[PBEsol] cubic ZrN: formation energy = -1.93 eV/atom; vs measured: formation enthalpy = -368.2 kJ/mol (cubic, 298 K)
[r2SCAN] calcium-ferrite-type Ga2CaO4: formation energy = -2.45 eV/atom
[r2SCAN+rVV10] Ni8Cr (space group I4/mmm): formation energy = 0.03 eV/atom
[r2SCAN] ThCuAs2 (space group P4/nmm): formation energy = -0.91 eV/atom
[r2SCAN] TaNiO4 (space group I4_1md): formation energy = -2.19 eV/atom
[r2SCAN] Mo3Te4 (space group R-3): formation energy = -0.30 eV/atom
[r2SCAN] Hf5N2 (space group C2/c): formation energy = -1.16 eV/atom
[r2SCAN] Mg5BaSb4 (space group P-3m1): formation energy = -0.72 eV/atom